Q: What does GGA-PBEsol give for Sc5IrIn4 (P4/mmm) (+1% biaxial strain in the (001) plane)?
A: The DOS near E_F (about ±0.2 eV) is 0.786 states/eV per atom, the elastic strain energy is 0.877 meV/atom and the half-trace of the in-plane stress tensor (compression negative) is 0.849 GPa.

Q: What does r²SCAN give for tetragonal sodium indium selenide (NaInSe₂) (I-42d, tetragonal) (lattice fixed to that of NaInS₂)?
A: The direction-averaged hole mass m_h (harmonic mean) is 0.525 m₀.

Q: What does r²SCAN give for rhombohedral Sn₇C₆Si (R3m, rhombohedral)?
A: The ΔH_f is 1.0 eV per atom.

Task: estimate the HSE result for tetragonal Mg-Co-Pb compound Mg₂Co₂Pb (P4/mbm, tetragonal) (remark: doubtful: the cell isn't fully relaxed).
Answer: DOS near E_F (about ±0.2 eV) 0.220 states/eV per atom, DOS spin polarization near E_F -2.93 % and maximum atom-resolved spin moment 2.002 Bohr magnetons

Q: What does TASK give for monoclinic GaSiGe₂C₃N (Pm, monoclinic)?
A: The average electron effective mass is 0.34 m₀.

Task: estimate the r2SCAN+D3(BJ) result for triclinic C₄₈H₂₀Cl₄ (P-1, triclinic) (at 4 GPa).
Answer: relative volume change -16.25 %

Task: estimate the HSE result for tetragonal chromium palladium telluride (CrPd₅Te) (P4/mmm, tetragonal) (at 8 GPa).
Answer: magnetic moment per atom 0.0 μB per atom

Q: What does LDA give for thortveitite-type indium germanate (-3.6% (100) biaxial strain)?
A: The elastic strain energy is 17.42 meV/atom and the half-trace of the in-plane stress tensor (compression negative) is -5.942 GPa.

Q: What does GGA-PBEsol give for orthorhombic Ir-Ni-Cd compound Ir₃Ni₃Cd₂ (Pmmm, orthorhombic)?
A: The magnetic moment per atom is 0.0 μB per atom.

Q: What does GGA-PBEsol give for orthorhombic HgAu₂GeS₄ (Pmn2₁, orthorhombic)?
A: The ΔH_f is -0.1 eV per atom.

Q: What does GGA-PBEsol give for ScInAl2N4 (P4/mmm)?
A: The bulk modulus K is 219 GPa.

Task: estimate the ωB97X result for triclinic C₂₈H₂₆N₄S₄ (P-1, triclinic).
Answer: calculated E_g (direct) 4.644 eV

Q: What does r²SCAN give for triclinic palladium indium fluoride (PdInF₆) (P-1, triclinic)?
A: The DOS near E_F (about ±0.4 eV) is 0.378 states/eV per atom.

Q: What does LDA (VWN) give for alpha-PdTi?
A: The DOS near E_F (about ±0.2 eV) is 1.209 states/eV per atom and the ⟨v_F⟩ is 2.892 10⁵ m/s.

Q: What does MACE-MPA-0 (machine-learned potential) give for LaLuGeN2O2 (P3m1) (remark: doubtful: the cell is unstable against strain in DFT)?
A: The stiffness matrix element C44 is 3.76 GPa and the Poisson's ratio from the Hill-averaged bulk and shear moduli is 0.422.

Task: estimate the LDA result for monoclinic copper gallium telluride (Pm, monoclinic).
Answer: DOS near E_F (about ±0.2 eV) 0.076 states/eV per atom